Calculated properties

With r2SCAN+rVV10, we obtain for manganese aluminum telluride (Mn3AlTe6) (Pm) a nearest neighbours (Al–Te) of 2.59 Å and a nearest neighbours (Mn–Te) of 2.72 Å.
Calculations on potassium neptunium chloride (K3NpCl7) (Cm) with r2SCAN+rVV10 yield a nearest neighbours (Np–Cl) of 2.66 Å and a nearest neighbours (K–Cl) of 3.02 Å.
Calculations on ScTiAu6 intermetallic (Pmm2) with DFT-r2SCAN yield a nearest neighbours (Au–Au) of 2.80 Å, a nearest neighbours (Ti–Au) of 2.82 Å and a nearest neighbours (Sc–Au) of 2.86 Å.
With r2SCAN+U, we obtain for LiNbO3-type FeScO3 (R3c) a nearest neighbours (Fe–O) of 1.96 Å and a nearest neighbours (Sc–O) of 2.07 Å.